Simulation summary

When R-3m Ba3Nb2O8(0001) on P-3m1 La2O3(0001) is calculated with r2SCAN+rVV10, the work of separation (WoS) is 0.714 J/m², the shortest interatomic distance across the interface is 2.45 Å and the interfacial dipole energy is -1.86 eV.
We ran r2SCAN+rVV10 on the SrS(100) [Fm-3m]/InP(100) [F-43m] interface and found that its work of separation (WoS) is 0.773 J/m², its shortest interatomic distance across the interface is 2.69 Å and its interfacial dipole energy is -1.38 eV.
We ran r2SCAN+rVV10 on the Sb(0001) [R-3m]/DyH2(111) [Fm-3m] interface and found that its work of separation (WoS) is 0.829 J/m², its shortest interatomic distance across the interface is 3.04 Å and its V_CPD is 1.11 eV.
When P-6m2 ZrTe(10-11) on P42/mnm MgF2(100), fit 4 is calculated with r2SCAN+rVV10 (remark: this method failed a lab check: work of separation), the work of separation (WoS) is 0.660 J/m².
When the PbSb2O6(11-20) [P-31m]/CaF2(110) [Fm-3m] interface is calculated with r2SCAN+rVV10, the work of separation (WoS) is 0.796 J/m², the shortest interatomic distance across the interface is 2.01 Å and the interfacial dipole energy is 1.59 eV.
We ran r2SCAN+rVV10 on the Ir(111) [Fm-3m]/Nb2Se3(10-1) [P2_1/m] interface and found that its work of separation (WoS) is 1.62 J/m², its shortest interatomic distance across the interface is 2.45 Å and its V_CPD is 0.797 eV.
We ran r2SCAN+rVV10 on the Nb3Si2(110) [P4/mbm]/Al(110) [Fm-3m] interface and found that its work of separation (WoS) is 3.43 J/m², its shortest interatomic distance across the interface is 2.48 Å and its V_CPD is 0.374 eV.
We ran r2SCAN+rVV10 on the Si(100) [Fd-3m]/SrO(100) [Fm-3m] interface and found that its work of separation (WoS) is 1.07 J/m², its shortest interatomic distance across the interface is 1.71 Å and its interfacial dipole energy is 3.67 eV.
When the Cu(100) [Fm-3m]/CaMgC2O6(10-14) [R-3] interface is calculated with r2SCAN+rVV10 (remark: this method failed a lab check: work of separation), the work of separation (WoS) is 0.588 J/m².
When the RbLuO2(0001) [R-3m]/Cu2O(111) [Pn-3m] interface is calculated with r2SCAN+rVV10, the work of separation (WoS) is 0.393 J/m², the shortest interatomic distance across the interface is 3.02 Å and the interfacial dipole energy is -2.81 eV.
We ran r2SCAN+rVV10 on P6/mmm VB2(10-12) on Fm-3m MgO(100) (remark: this method failed a lab check: work of separation) and found that its work of separation (WoS) is 2.04 J/m².
We ran r2SCAN+rVV10 on P6/mmm LaCu2(10-10) on Pnma MoO3(100) (remark: this method failed a lab check: work of separation) and found that its work of separation (WoS) is 4.09 J/m².
We ran r2SCAN+rVV10 on Fm-3m SrSe(100) on P-4m2 InGaAs2(100) [zincblende (110)] and found that its work of separation (WoS) is 0.390 J/m², its shortest interatomic distance across the interface is 2.80 Å and its interfacial dipole energy is -1.11 eV.
When the ScAlN2(100) [Pmc2_1] [wurtzite (11-20)]/AgInTe2(110) [I-42d] interface is calculated with r2SCAN+rVV10, the work of separation (WoS) is 0.735 J/m², the shortest interatomic distance across the interface is 2.13 Å and the interfacial dipole energy is -1.99 eV.
We ran r2SCAN+rVV10 on the BaTe(100) [Fm-3m]/BaTe3(001) [P-42_1m] interface and found that its work of separation (WoS) is 0.331 J/m², its shortest interatomic distance across the interface is 3.10 Å and its interfacial dipole energy is -0.796 eV.
We ran r2SCAN+rVV10 on the TiC(100) [Fm-3m]/InGaAs2(100) [P-4m2] [zincblende (110)] interface, fit 3 (remark: this method failed a lab check: work of separation) and found that its work of separation (WoS) is 0.835 J/m².
When the Ba2NF(10-14) [R-3m]/TlCl(110) [Pm-3m] interface is calculated with r2SCAN+rVV10, the work of separation (WoS) is 0.729 J/m², the shortest interatomic distance across the interface is 2.31 Å and the interfacial dipole energy is -1.64 eV.
When Ta-ended ε-Fe2N-type Ta2N(0001) with an AgMg(110) overlayer is calculated with r2SCAN+rVV10, the interfacial cleavage energy is 3.07 J/m², the min(W_sep, 2γ_metal) is 2.18 J/m², the equilibrium wetting angle θeq is 0 ° and the interface distance d_int is 2.43 Å.
When the Ga2AsP(001) [P-4m2] [zincblende (100)]/SrMoO4(001) [I4_1/a] interface is calculated with r2SCAN+rVV10, the work of separation (WoS) is 0.868 J/m², the shortest interatomic distance across the interface is 2.06 Å and the interfacial dipole energy is 1.07 eV.
We ran r2SCAN+rVV10 on the Cu(111) [Fm-3m]/BaAl2Te4(100) [P4/nbm] interface (remark: this method failed a lab check: work of separation) and found that its work of separation (WoS) is 0.717 J/m².
When the KCuO2(010) [Cmcm]/Nd2O2S(0001) [P-3m1] interface is calculated with r2SCAN+rVV10, the work of separation (WoS) is 0.203 J/m², the shortest interatomic distance across the interface is 2.84 Å and the interfacial dipole energy is -0.648 eV.
When the NbIr3(100) [Pm-3m]/TiB2(0001) [P6/mmm] interface, fit 4 is calculated with r2SCAN+rVV10, the work of separation (WoS) is 6.80 J/m², the shortest interatomic distance across the interface is 2.53 Å and the V_CPD is 0.140 eV.
We ran r2SCAN+rVV10 on the SiTe2(0001) [P-3m1]/HfZrO4(101) [P-1] [baddeleyite (-101)] interface, fit 3 (remark: this method failed a lab check: work of separation) and found that its work of separation (WoS) is 0.573 J/m².
We ran r2SCAN+rVV10 on the SrTl(110) [Pm-3m]/La2O3(110) [Ia-3] interface (remark: this method failed a lab check: work of separation) and found that its work of separation (WoS) is 1.21 J/m².